Computed values

formula  symmetry  case  method  lowest zone-center optical phonon frequency (negative if imaginary) [cm^-1]
rhombohedral ordered Rb0.5K0.5NbO3  R3m  -  MACE-MPA-0 (machine-learned potential)  133.4
trigonal Zr3Se4Te2  P3m1  -  rVV10  20.34
trigonal Ge6SSeTe4  P3m1  biaxially strained by -2% in the (0001) plane  rVV10  29.03
orthorhombic In2Rb  Imma  -  r²SCAN  51.12